formula; system; theory; remark; result
surface step HfBr₄* + SiH₃* → HfBr₃* + SiH₃Br* at the Si-terminated (210) surface of HfSi (axes b < c < a); -; harmonic transition-state theory on optB88-vdW//rev-vdW-DF2; "the same calculation in rev-vdW-DF2 missed its lab check on barriers; close to its periodic image, so may depend on the cell's size"; base-10 logarithm of the per-site reverse rate constant in s⁻¹ at 300 °C and unit coverages 3.4
the reaction Al(EtCp)Cl* → Al(EtCp)* + Cl* on Al/Ru-terminated RuAl(110); -; harmonic transition-state theory on optB88-vdW//rev-vdW-DF2; the same calculation in rev-vdW-DF2 missed its lab check on barriers; base-10 logarithm of the per-site reverse rate constant in s⁻¹ at 300 °C and unit coverages 10.2
SiH₃N(CH₃)₂(ads) → SiH₂N(CH₃)₂(ads) + H(ads) on CoSi₂(110) with mixed Co/Si termination; -; harmonic transition-state theory on rev-vdW-DF2; "this method missed its lab check on barriers; it probably has a faster way to split; DFT didn't follow the whole path"; "base-10 logarithm of the per-site reverse rate constant in s⁻¹ at 300 °C and unit coverages 4.9; log10 of the reactive sticking probability at 300 °C -0.1"
reaction HI* → H* + I* on Ru(0001) precovered with 1.3 dmpd per nm²; 1.59 nm² cell, dmpd: 2,4-dimethylpentadienyl; harmonic transition-state theory on r²SCAN+rVV10//rev-vdW-DF2; "the same calculation in rev-vdW-DF2 missed its lab check on clean surfaces' barriers; the saddle is mainly another motion than the bond's breaking"; base-10 logarithm of the per-site reverse rate constant in s⁻¹ at 300 °C and unit coverages -10.6
SiH₄(ad) → SiH₃(ad) + H(ad) on Co/Si-terminated CoSi(100) precovered with 13.7 × 10¹⁴ Si atoms/cm²; slab cell with a surface area of 1.17 nm²; harmonic transition-state theory on RPBE//rev-vdW-DF2; -; "base-10 logarithm of the per-site reverse rate constant in s⁻¹ at 300 °C and unit coverages -5.5; log10 of the reactive sticking probability at 300 °C -11.3"
H transfer from AlH₂(acac)* to the Co(0001) surface, forming AlH(acac)*; acac: acetylacetonate; harmonic transition-state theory on optB88-vdW//rev-vdW-DF2; the same calculation in rev-vdW-DF2 missed its lab check on barriers; "base-10 logarithm of the per-site reverse rate constant in s⁻¹ at 300 °C and unit coverages 3.9; log10 of the reactive sticking probability at 300 °C 0.0"
SiH₄* + F* → SiH₃* + HF* over Ir(211) at an F precoverage of 12.8 per nm²; slab cell with a surface area of 1.09 nm²; harmonic transition-state theory on optB88-vdW//rev-vdW-DF2; "the same calculation in rev-vdW-DF2 missed its lab check on clean surfaces' barriers; the layer rearranges into a higher form than its reference, and a lower one may exist; an adsorbed state may be short-lived; a pose with a barely broken bond is lower; the products may have a lower form, or attract"; base-10 logarithm of the per-site reverse rate constant in s⁻¹ at 300 °C and unit coverages -1.2
the reaction SiH3Cl* → SiH2Cl* + H* on Si-terminated PtSi(011) (axes b < a < c) precovered with 6.3 Cl per nm²; 1.58 nm² cell; harmonic transition-state theory on RPBE//rev-vdW-DF2; the surface itself rearranges; base-10 logarithm of the per-site reverse rate constant in s⁻¹ at 300 °C and unit coverages 5.8
WCl* → W* + Cl* on Si-terminated tetragonal WSi₂(112) with 12.1 Si/nm² precoverage; slab cell with a surface area of 1.24 nm²; harmonic transition-state theory on r²SCAN+rVV10//rev-vdW-DF2; "the same calculation in rev-vdW-DF2 missed its lab check on clean surfaces' barriers; the surface itself rearranges; the layer rearranges into a higher form than its reference, and a lower one may exist"; base-10 logarithm of the per-site reverse rate constant in s⁻¹ at 300 °C and unit coverages 5.6
reaction MoO₂Br₂* + SiI₃* → MoO₂Br* + SiBrI₃* on Si-terminated hexagonal MoSi₂(101̄1); -; harmonic transition-state theory on rev-vdW-DF2; "this method missed its lab check on barriers; the surface itself rearranges; close to its periodic image, so may depend on the cell's size; further bonds break past the saddle"; base-10 logarithm of the per-site reverse rate constant in s⁻¹ at 300 °C and unit coverages 10.5
reaction Ni(dmap)2* → Ni(CH3N(CH3)CH2C(CH3)O)(dmap)* + H* on Al-terminated NiAl(100); dmap: 1-dimethylamino-2-propoxide; harmonic transition-state theory on RPBE//rev-vdW-DF2; "close to its periodic image, so may depend on the cell's size; the barrier may be too low, as DFT didn't follow the whole path"; base-10 logarithm of the per-site reverse rate constant in s⁻¹ at 300 °C and unit coverages 4.6
reaction Rh(CH2CHCHCH2)(Cp)* → Rh(CH2CHCHCH2)* + (Cp)* on Rh(100); -; harmonic transition-state theory on RPBE//rev-vdW-DF2; it probably has a faster way to split; "base-10 logarithm of the per-site reverse rate constant in s⁻¹ at 300 °C and unit coverages -0.7; log10 of the reactive sticking probability at 300 °C 0.0"
forward step from cyclo[CCH₂CHCHCHCHCH₂CH]* to cyclo[CCCH₂CHCHCHCHCH₂]* + H* on the Al/Cu-terminated (101) surface of θ-CuAl₂; -; harmonic transition-state theory on r²SCAN+rVV10//rev-vdW-DF2; the same calculation in rev-vdW-DF2 missed its lab check on barriers; base-10 logarithm of the per-site reverse rate constant in s⁻¹ at 300 °C and unit coverages 4.5
the reaction SiH3Cl* → SiH2Cl* + H* on Ni/Si-terminated NiSi(111) precovered with 1.9 (EtCp) per nm²; 1.54 nm² cell; harmonic transition-state theory on r²SCAN+rVV10//rev-vdW-DF2; "the same calculation in rev-vdW-DF2 missed its lab check on clean surfaces' barriers; no saddle, as the path falls straight to the products"; "base-10 logarithm of the per-site reverse rate constant in s⁻¹ at 300 °C and unit coverages 0.8; log10(reaction probability per collision from the gas) at 300 °C, site blocking by the layer ignored -0.1"
elementary step H₂O₂* → 2 OH* on an Mo(110) slab with 2.3 EtCp/nm² precoverage; slab cell with a surface area of 1.75 nm²; harmonic transition-state theory on RPBE//rev-vdW-DF2; no saddle, as the path falls straight to the products; base-10 logarithm of the per-site reverse rate constant in s⁻¹ at 300 °C and unit coverages -29.1
nitrogen transfer from HCN* to the Sc/Si-terminated ScSi(010) surface (c < a < b axis convention) to give CH* and N*; -; harmonic transition-state theory on rev-vdW-DF2; "this method missed its lab check on barriers; a lower minimum than the products' lies just after the saddle"; base-10 logarithm of the per-site reverse rate constant in s⁻¹ at 300 °C and unit coverages 3.5